Computed values

## ScCu2InO4 in P-3m1, -3% biaxial strain in the (0001) plane, other dimensions held
PET-OMAD-S+D3(BJ) (machine-learned potential) results
ΔE vs. the undeformed cell: 21.32 meV atom⁻¹
average in-plane stress (tensile positive): -9.468 GPa

## CuPt-ordered GaP₀.₅As₀.₅
GW (G0W0 from PBE) results
calculated bandgap: 1.8 eV
expt.: GaP0.5As0.5 (alloy, F-43m): band gap = 2.05 eV

## ordered W₅Ge₀.₅Si₂.₅ in Fmm2, #42, +3.6% uniaxial strain along [010]
PBEsol results
longest Si bond length in the first coordination shell: 2.835 angstrom
average Poisson strain: -0.980 %

## VSnS₄ in P2/m, #10
PBE+D3(BJ) results
remark: not the ground state
mean density of states in a window of roughly ±0.4 eV centred on E_F: 0.514 states/eV per atom
highest spin magnetic moment among all atomic sites: 0.828 Bohr magnetons

## ScSbSe₂Te, two-dimensional crystal
LDA results
mean NN distance: 2.715 angstrom
vertical height h between the lowest and highest atoms: 6.818 angstrom
a-axis lattice constant: 3.959 angstrom
lattice constant b: 6.955 angstrom
mean Sc-site bond distance (CN = 6): 2.805 angstrom

## HfZr₂GeSe₈ in Pmm2, #25
r2SCAN results
mean density of states in a window of roughly ±0.4 eV centred on E_F: 0.158 states/eV per atom

## MgScSe₂I in P2/m, #10
PET-OMat-S+D3(BJ) (machine-learned potential) results
lowest ω_opt(Γ) (< 0 if imaginary): -104.3 cm-1

## ordered HfSeTe₀.₂₅S₀.₇₅, two-dimensional crystal
r2SCAN results
remark: doubtful
conduction band minimum below the vacuum level: 5.0 eV